When a neutral vacant aluminum site (Va_Al) in MgGaAlO4 in Imma (supercell size: 28 atoms, reference: pure elements) is calculated with PET-OMat-S (machine-learned potential), the defect formation energy is 11.50 eV.

We ran PET-MAD-S 1.6 (machine-learned potential) on a neutral krypton interstitial defect (Kr_i) in ordered Ta0.5Nb0.5P in Cm (supercell size: 36 atoms, reference: pure elements) and found that its defect formation energy is 12.58 eV.

We ran r²SCAN on a neutral As vacancy (next to 1 Al and 3 Ga) in GaAl2As3 in P3m1 (24-atom cell, from the pure elements) (remark: doubtful: it includes the strain energy of another functional's geometry) and found that its defect formation energy is 3.72 eV.

We ran PBE+D3 on a neutral H interstitial in AlCu in P4/mmm (32-atom cell, Al-rich) (remark: doubtful: it includes the strain energy of another functional's geometry) and found that its defect formation energy is 0.98 eV.